Computed values

compound  space group  theory  lowest optical phonon at the zone centre (negative if imaginary) [cm⁻¹]
AlCo8Nb2Ta  R3m  MACE-MPA-0 (machine-learned potential)  41.66
NbZr5Si4  P4/m  PET-OMAD-S (machine-learned potential)  112.7
Co2Cu2Ni3  C2/m  MACE-MPA-0 (machine-learned potential)  117.4
AcCsSe2  P63/mmc  SevenNet-l3i5 (machine-learned potential)  19.90
Ga3BP2Sb2  Cm  SevenNet-l3i5 (machine-learned potential)  38.58
RuSrO3  P63mc  MACE-MPA-0 (machine-learned potential)  -146.4
ZnCd2MgTe4  P3m1  PET-OMAD-S (machine-learned potential)  24.49
W3CAs  Cmcm  HSE06 hybrid DFT  44.98
InV4NiSe8  F-43m  DFT (PBEsol)  88.18
Zn3Se2Te  I-4m2  PET-MAD-S 1.6 (machine-learned potential)  61.66
WSc2  I4/mmm  DFT (PBEsol)  167.1
NiTi2Si2  P4/mbm  DFT (PBEsol)  138.3